DFT results

low quartz (silica), H-S pair (H_i–S_O), net spin 1 μB at charge 0 and 0 μB at charge -1, in a metastable form at charge -1 by HSE06 (remark: one charge is never the lowest (negative U); one vibration describes it poorly; such values missed their lab check) => S (q = 0, from the q = -1 geometry) 61, effective phonon energy ħΩ in charge state 0, along the 0/-1 configuration coordinate 34 meV, S (q = -1, from the q = 0 geometry) 37, effective phonon energy ħΩ in charge state -1, along the 0/-1 configuration coordinate 71 meV, free-to-bound emission linewidth at 0 K (hole capture in charge state -1) 0.67 eV
diamond cubic Si (space group Fd-3m), C on Si's site next to interstitial Na, net spin 0 μB at charge +1 and 1 μB at charge 0 by HSE06 (remark: one charge is never the lowest (negative U); the pair isn't bound at some charges; one vibration describes it poorly; such values missed their lab check) => S (q = +1, from the q = 0 geometry) 26, effective phonon energy ħΩ in charge state +1, along the +1/0 configuration coordinate 41 meV, effective phonon energy ħΩ in charge state 0, along the +1/0 configuration coordinate 18 meV